First-principles data

amorphous SiO2 with 4.1 OH per nm², reaction O-H* + Hf(MeCp)2Me(OMe) → O-Hf(MeCp)2Me* + MeOH (Hf(MeCp)2Me(OMe) = methoxo(methyl)bis(methylcyclopentadienyl)hafnium) at a full inhibitor layer of trimethoxy(propyl)silane (bound by Si(nPr)(OMe)3 + H* → SiC5H13O2* + CH4O; 2.8 per nm²), 1.45 nm² cell; ωB97M-V//r2SCAN+rVV10 (remark: not checked against measurements; from a constrained structure, not a true saddle; one patch of a glass that a learned potential made; the slab has a lower form); transition-state energy (relative to the separated reactants): 3.09 eV; activation barrier (from the adsorbed state): 3.91 eV; shift of the transition-state energy by the inhibitor (inhibited less uninhibited surface, each at its best site): 4.01 eV
amorphous Si3N4 with 4.3 NH2 and 4.3 NH per nm², reaction [C2H3O2]* + WCl5 → Cl* + [C2H3O2]WCl4 at a full inhibitor layer of acetic acid (bound by AcOH + NH2* → C2H3O2* + NH3; 4.3 per nm²), less one molecule per cell,, 1.16 nm² cell; r2SCAN+rVV10 (remark: not checked against measurements; its edge-sharing tetrahedra may be unusually reactive; one patch of a glass that a learned potential made; the slab has a lower form); transition-state energy (relative to the separated reactants): 0.82 eV; activation barrier (from the adsorbed state): 2.15 eV; reaction energy (from the separated reactants to the adsorbed products): -0.56 eV; reaction energy (from the separated reactants to the separated products): -0.25 eV